Simulation summary

scalar-relativistic CCSD(T) gives an isolated neutral Tc–Hf atom pair (lowest-energy state found, with respect to the isolated atoms) (remark: not checked against measurements; lacks spin-orbit coupling, which matters here) an E_int at R = 1.1 Å of 122.7 eV, an E_int at R = 1.2 Å of 72.33 eV and an E_int at R = 1.3 Å of 41.32 eV. scalar-relativistic MP2 predicts that an isolated neutral P–Ba atom pair (lowest-energy state found, with respect to the isolated atoms) (remark: not checked against measurements) has an E_int at R = 1 Å of 164.1 eV, an E_int at R = 1.1 Å of 113.8 eV, an E_int at R = 1.2 Å of 78.24 eV, an E_int at R = 1.3 Å of 52.95 eV, an E_int at R = 1.4 Å of 35.20 eV and an E_int at R = 1.5 Å of 23.18 eV. scalar-relativistic ωB97M-V gives an isolated neutral Ge–In atom pair (lowest-energy state found, with respect to the isolated atoms) (remark: not checked against measurements) an E_int at R = 1.4 Å of 28.60 eV, an E_int at R = 1.5 Å of 18.43 eV, an E_int at R = 1.6 Å of 11.74 eV, an E_int at R = 1.8 Å of 4.272 eV, an E_int at R = 2 Å of 0.892 eV and an E_int at R = 2.2 Å of -0.960 eV. scalar-relativistic CCSD(T) predicts that an isolated neutral C–W atom pair (lowest-energy state found, with respect to the isolated atoms) (remark: not checked against measurements; lacks spin-orbit coupling, which matters here) has an E_int at R = 1.4 Å of -1.540 eV and an E_int at R = 1.5 Å of -3.797 eV.